DFT results

Calculations on BaMg (Imma) with PBEsol yield a crystal density of 3.477 g cm⁻³, a mean nearest-neighbour distance of 3.408 Å, a lattice constant a of 4.075 Å, a b-axis length of 6.133 Å, a c of 12.35 Å and an avg. NN distance at the Mg site (2 neighbors) of 3.065 Å. With r2SCAN, we obtain for Mg3Pd4Zn2 (P-3m1) a crystal density of 7.637 g cm⁻³, a mean nearest-neighbour distance of 2.646 Å, a lattice constant a of 4.375 Å, a c of 8.256 Å and an avg. NN distance at the Zn site (7 neighbors) of 2.676 Å. With r2SCAN, we obtain for Tl2TeS4 (I4/m) a crystal density of 5.642 g cm⁻³, a mean nearest-neighbour distance of 2.596 Å, a lattice constant a of 7.457 Å, a c of 7.035 Å and an average distance between Tl and its 4 nearest neighbours of 2.580 Å. With PBEsol, we obtain for Hg4Sn3PbS4 (P3m1) a crystal density of 8.163 g cm⁻³, a mean nearest-neighbour distance of 2.777 Å, a lattice constant a of 8.186 Å, a c of 5.237 Å, an average distance between Sn and its 6 nearest neighbours of 2.891 Å and an average distance between Pb and its 6 nearest neighbours of 2.996 Å.